Computed values

- hexagonal Na3Sb (0001) grown on orthorhombic SrSi6N8 (010): r²SCAN+rVV10 work of separation 0.820 J/m², shortest distance across 2.25 Å, interface dipole -2.26 eV